With PBEsol, we obtain for NbCu5 (Cmmm) a formation energy of 0.11 eV per atom.

With SevenNet-l3i5 (machine-learned potential), we obtain for RbNa5H6 (P-62m) a formation energy of -0.11 eV per atom.

With PET-OMAD-S (machine-learned potential), we obtain for Sc5Al3N8 (Immm) a formation energy of -1.70 eV per atom.

With PBEsol, we obtain for CaRhGe3 (I4mm) a formation energy of -0.59 eV per atom.

Calculations on YLuAl2O6 (R-3) with LDA (remark: doubtful: it includes the strain energy of another functional's geometry) yield a formation energy of -3.56 eV per atom.

Calculations on NiSiP (F-43m) with PBEsol yield a formation energy of -0.26 eV per atom.

Calculations on SrAg2Se2 (I4/mmm) with LDA yield a formation energy of -0.81 eV per atom.

With vdW-DF3-opt2, we obtain for Bi4S4I3Cl (P3m1) (remark: doubtful: it includes the strain energy of another functional's geometry) a formation energy of -0.66 eV per atom.